DFT results

| Formula | Space group | Case | Functional | Result |
|---|---|---|---|---|
| tetragonal ClCs2I | I4/mmm, No. 139 | - | hybrid DFT (HSE06) | theoretical minimum direct energy gap 5.63 eV |
| Cd2Zr3Te8 | R-3m | no spin | r²SCAN+rVV10 | calculated density 5.92 g/cm3; crystal binding energy relative to isolated atoms 3.88 eV/atom; DOS at EF 0.063 per eV per atom |
| tetragonal B4Co4HfMg2 | I4/mmm, No. 139 | - | DFT (r2SCAN) | formation energy per atom -0.35 eV/atom |
| 3R-NbS2 | R3m, No. 160 | - | optB86b-vdW | average volume per atom 19.3 Å^3/atom |